Simulation summary

Crystal	Space group	System	Theory	Remark	Result
parallel-stacked bilayer InSe in the AbbA BccB configuration	-	stacking order: bottom → top, anions: uppercase	rev-vdW-DF2	not checked against measurements	VBM relative to the vacuum level above -5.848 eV; E_CBM w.r.t. the vacuum above the top surface -4.894 eV
the gas-phase dissociative electron attachment e⁻ + AlCl(OH2) → AlCl⁻ + H2O	-	-	r2SCAN-D4//ωB97X-D3(BJ)	not checked against measurements	0 K thermochemical limit for the reaction 0.01 eV
clean Si(100) surface with the p(2×2) buckled-dimer reconstruction	-	recoil ejection of Si from the surface, kick 50° from the outward normal at a random open azimuth to the Si atom, which has 3 Si-Si bonds to the surface and is outermost, 1.18 nm² cell at 0 K	r2SCAN molecular dynamics	this method missed its lab check on differences between elements' cohesive energies; from the kinematics of one elastic head-on hit from behind, so not a sputtering threshold	kinematic minimum of the He ion energy for producing the threshold recoil 32.2 eV; kinematic minimum of the Ne ion energy for producing the threshold recoil 14.5 eV; kinematic minimum of the Ar ion energy for producing the threshold recoil 14.5 eV; kinematic minimum of the Kr ion energy for producing the threshold recoil 18.7 eV; kinematic minimum of the Xe ion energy for producing the threshold recoil 24.2 eV; electron beam energy at the knock-on threshold 156 keV
hydrolysis of the Ga–As bond in the GaAs cluster model Ga(OH)₂(H₂O)-AsH₂ by H2O in aqueous solution	-	hydrolysis pathway, in pure water, 3 extra water molecules treated explicitly	PBE0-D3(BJ)/SMD//B3LYP-D4	this method missed its lab check; includes the metal's uptake of water; the metal may hold too few waters	Gibbs free energy of association of the separated reactants into the reactant complex at 25 °C -7.7 kJ mol⁻¹; free energy of activation for step 1 (hydrogen transfer) relative to the separate reactants at 25 °C 57.2 kJ mol⁻¹; Gibbs free energy of the intermediate (bond intact, no new ligand other than water on the metal) relative to the separated reactants at 25 °C 26.6 kJ mol⁻¹; Gibbs free energy change from the separated reactants to the product complex at 25 °C 1.7 kJ mol⁻¹
a-GaZnO (Ga:Zn = 1:2)	-	O atom (bonded to 1 Ga and 2 Zn at 1.84 to 1.92 Å), pristine, quenched model 1	r2SCAN with semicore states	such values missed their lab check; a learned potential made the glass	oxygen-17 quadrupolar coupling C_Q 3.70 MHz
bare TiN(100) vs. amorphous SiO₂ (4.1 OH nm⁻²)	-	initial uptake of bis(tert-butylimido)bis(dimethylamido)molybdenum after the inhibitor (dimethylamino)trimethylsilane (100 Pa; a layer with a one-molecule gap in each cell wherever it stays), 10 Pa precursor partial pressure	transition-state theory on r2SCAN+rVV10 (no better than guessing on published processes)	this method missed its lab check on sticking probabilities; first steps on ideal surfaces, not a film's selectivity; one patch of a glass that a learned potential made; the slab has a lower form; this approach missed its lab check on selectivity; uptake on SiO2 is rough; uptake on TiN(100) may be too high	log₁₀(r(TiN(100))/r(SiO₂)), T = 150 °C 2.8; log₁₀(r(TiN(100))/r(SiO₂)), T = 250 °C 3.9
clean Ag(111)	-	ordered monolayer of the thiol C18H38S (R-SH → RS* + ½ H2, R = octadecyl), 3.97 × 10¹⁴ molecules/cm², 2 per cell	rev-vdW-DF2	this kind of calculation missed its lab check; without the metal adatoms that real thiolates bind; such tilts were far too large	avg. tail tilt vs. surface normal 48 deg
Si₄O₅N₂ film on the Si(001) substrate	-	Si atom (bonded to 3 O at 1.60 to 1.63 Å and 1 N at 1.70 Å; 3.0 Å from the defect's centre; 0.9 Å into the amorphous Si4O5N2 from the interface) at an N vacancy (charge -1; 3.0 Å into the amorphous Si4O5N2 from the interface) in a stack	hybrid DFT (HSE06)	one small model of the interface; atoms move off their sites	IAO partial charge on Si in the ground state 1.72 e
gas-phase reaction IrI3 → IrI2 + I	-	-	RPBE//PBE0-D3(BJ)	not checked against measurements; a ground state's spin is unsure; spin-orbit coupling is treated only roughly	ΔHr(T = 298 K) 166.5 kJ mol⁻¹
bare Mo(110)	-	tetrakis(dimethylamido)hafnium adsorbed on a full inhibitor layer of trimethoxy(propyl)silane (bound by Si(nPr)(OMe)3 → SiC5H13O2* + CH2O* + ½ H2; 2.0 per nm²), 1.54 nm² cell, gas at 10 Pa	transition-state theory on optB88-vdW//r2SCAN+rVV10	not checked against measurements; with estimated vibrations	lg θeq for molecular adsorption at 250 °C, with no reactions considered -6.7
isolated neutral O–Cu atom pair	-	lowest electronic state identified	scalar-relativistic r2SCAN	-	highest occupied molecular orbital (HOMO) energy at r = 0.4 Å -6.42 eV; highest occupied molecular orbital (HOMO) energy at r = 0.45 Å -6.45 eV; highest occupied molecular orbital (HOMO) energy at r = 0.5 Å -6.53 eV; highest occupied molecular orbital (HOMO) energy at r = 0.6 Å -6.34 eV; highest occupied molecular orbital (HOMO) energy at r = 0.7 Å -5.91 eV; highest occupied molecular orbital (HOMO) energy at r = 0.8 Å -5.75 eV
oxygen as an impurity at the asymmetrical 52.2° (3 -4 0)//(2 -11 10) boundary (Σ = 75) in RuAl with the CsCl structure	-	lowest arrangement found, 3.0 solute atoms per nm²	r2SCAN + Landauer transport	this method missed its lab check on pure metals' clean boundaries	ΔRA relative to the clean boundary 0.244 fΩ m²; AR 1.58 fΩ m²; average electron reflection coefficient, incident from the (3 -4 0) grain 68.3 %; average electron reflection coefficient, incident from the (2 -11 10) grain 68.4 %; area-normalised Landauer conductance, G/A 0.4310 ×10¹⁵ S/m²
HfCl₄ adsorption on Si₀.₅Ge₀.₅(100), each dimer OH-terminated at Si and H-terminated at Ge, in an alternating (zigzag) arrangement along the row	-	adsorbed as the whole molecule, 0.82 per square nanometre	ωB97M-V//r2SCAN+rVV10	not checked against measurements; one random arrangement of the alloy	binding energy to the surface (negative if bound) -1.36 eV
hydroxyl-covered monoclinic ZrO₂(-111) with a bridging OH density of 4.5 × 10¹⁴ cm⁻²	-	surface Zr atom (bonded to 6 O, and to N of the adsorbate; 1.5 Å below the adsorbate-free surface's top heavy atom) beside reacted Hf(NEtMe)4 (turned into C12H33HfN4 (with H from the slab, on O and Zr)), surface coverage 0.75 nm⁻²	HSE06 ΔSCF on r2SCAN+rVV10 geometries	its lab check passed, but had no case like this; other products may be lower; less sure for a transition metal in a compound	XPS chemical shift of Zr 3d5/2 from the substrate component 0.15 eV
LuCoGe2	Cmcm	r2SCAN structure, axes a < c < b	r2SCAN + Boltzmann transport with a constant mean free path	not checked against measurements	orbital MR (B ⊥ I, Bλ = 100 T nm, three-axis average) 1.5 %; orbital MR (B ⊥ I, Bλ = 1000 T nm, three-axis average) 38 %; ordinary (orbital) longitudinal magnetoresistance averaged over three axes at a field–mean-free-path product of 100 T nm 0.76 %; ordinary (orbital) longitudinal magnetoresistance averaged over three axes at a field–mean-free-path product of 1000 T nm 17 %
gaseous RuCl2(NH2)⁺	-	triplet, cation of: amidodichlororuthenium	ωB97M-V//ωB97X-D3(BJ)	the singlet is spin-contaminated, so the true gap is probably about twice this	singlet–triplet splitting ΔEST (singlet minus triplet, no ZPE) 0.30 eV
Si₂N₂O	Cmc2₁	aluminum-hydrogen pair (Al_Si–Hᵢ), charge -1, spin 1/2, about C1 symmetry, nucleus: H with 2 O at 2.39 to 2.46 Å and 2 N at 2.46 to 2.55 Å, part of the defect and with the most spin	PBEsol on HSE06 geometries	this charge is never the stable one	isotropic hyperfine constant a of the ¹H nucleus 1302 MHz; ¹H anisotropic hyperfine constant b (A∥ = a + 2b) -0.85 MHz; ∫(ρ↑ − ρ↓) dV over the atom's Voronoi cell 0.811 electrons
GeCl₄ + Si₂H₆ → GeHCl₃ + SiH₃SiH₂Cl (gas-phase ligand exchange)	-	-	transition-state theory with Eckart tunneling on ωB97M-V//ωB97X-D3(BJ)	not checked against measurements	log10 of the fraction of collisions leading to reaction at 100 °C (high-pressure limit) -28.2; log10 of the fraction of collisions leading to reaction at 200 °C (high-pressure limit) -23.1; log10 of the fraction of collisions leading to reaction at 300 °C (high-pressure limit) -19.8; log10 of the fraction of collisions leading to reaction at 400 °C (high-pressure limit) -17.5
(1 -3 10)//(1 -1 -6) asymmetric boundary (68°) in Os₂Al₃-structured Ru₂Al₃	-	-	LAK + Landauer transport	the same calculation in r2SCAN missed its lab check on pure metals' clean boundaries; a lower structure may exist; a form of nearly equal energy has another resistance	AR 2.93 fΩ m²; average electron reflection coefficient, incident from the (1 -3 10) grain 57.0 %; average electron reflection coefficient, incident from the (1 -1 -6) grain 55.5 %; area-normalised Landauer conductance, G/A 0.1918 ×10¹⁵ S/m²
the reaction SiCl2N(C(CH3)(NCH(CH3)2))(CH(CH3)2)* → SiClN(C(CH3)(NCH(CH3)2))(CH(CH3)2)* + Cl* on Ni/Si-terminated NiSi(111)	-	-	rev-vdW-DF2	this method missed its lab check; the barrier may be too low, as DFT didn't follow the whole path	intrinsic activation energy of the surface step, from the adsorbed reactant 0.34 eV
I in place of one Co atom 0.1 Å below the Co/Si-terminated CoSi(100) surface	-	I relaxes off the site	BEEF-vdW on rescaled rev-vdW-DF2 geometries	the same calculation in rev-vdW-DF2 missed its lab check on pure metals; the clean slab may be magnetic; metastable, as the impurity lies lower away from the site	substitution energy with I referenced to HI(g) − ½ H₂(g) and Co to ferromagnetic bulk Co -0.13 eV
reaction RhCl(OH)(g) → Rh(OH)(g) + Cl(g)	-	-	ωB97M-V//ωB97X-D3(BJ)	not checked against measurements	ΔE_diss(0 K) 3.43 eV
MgAl₂O₄ spinel	Fd-3m	indium at the magnesium position (In_Mg)	DD-RSH-CAM	the host's gap may be too wide; this method missed its lab check	(+/0) charge transition level above the VBM 7.37 eV; (+/0) charge transition level below the CBM 1.86 eV; (0/−) charge transition level above the VBM 7.92 eV; (0/−) charge transition level below the CBM 1.31 eV
reaction AlCpCl* → Al(Cp)* + Cl* on Al-terminated Al3Ti(110)	-	-	harmonic transition-state theory on r2SCAN+rVV10//rev-vdW-DF2	the same calculation in rev-vdW-DF2 missed its lab check on barriers	log10 of the forward rate constant in s⁻¹ at 200 °C 9.8; log10 of the forward rate constant in s⁻¹ at 300 °C 10.3; log10 of the forward rate constant in s⁻¹ at 400 °C 10.6; log10 of the backward rate constant in site⁻¹ s⁻¹ at 300 °C and unit coverages 11.6